Computed values

We ran HSE06@PBE on ordered Hf0.25Zr0.75O2 in I-42m and found that its calculated largest E_g near the Fermi energy is 6.179 eV and its calculated HOMO-LUMO gap is 6.179 eV.
We ran PBEsol on Zr at the Ta position (Zr_Ta) in NbTaO5 in P2/m (site fraction 1/4) and found that its calculated largest E_g near the Fermi energy is 2.108 eV and its calculated HOMO-LUMO gap is 0.000 eV.
When RuOsAs4 in P2/m is calculated with B3LYP, the calculated largest E_g near the Fermi energy is 1.586 eV and the calculated HOMO-LUMO gap is 1.586 eV.
When a neutral Ge-on-Si antisite in GeSiS2Se2 in C2 (30-atom cell) is calculated with HSE06@PBE, the calculated largest E_g near the Fermi energy is 2.459 eV and the calculated HOMO-LUMO gap is 2.459 eV.